c-Si, Ni–Zn complex (Niᵢ–Zn(Si)), in its lowest form at each charge / DD-r²SCAN / lowest eigenvalue of the elastic dipole tensor in charge state -1, with the Fermi level at the VBM (positive for lattice expansion) -0.1 eV / median eigenvalue of Pij for q = -1 and EF = Ev (positive = lattice expansion) 5.1 eV / maximum eigenvalue of the elastic dipole tensor Pij for q = -1 and EF = E_VBM (positive = expansive) 8.1 eV